Simulation summary

r²SCAN+rVV10 predicts that C22H22CoN4O6 in P-1 has a dNN(H–O) of 0.98 Å, a dNN(H–C) of 1.08 Å, a dNN(C–O) of 1.26 Å, a dNN(N–C) of 1.30 Å, a C–C nearest-neighbor distance of 1.38 Å and a dNN(Co–O) of 2.05 Å.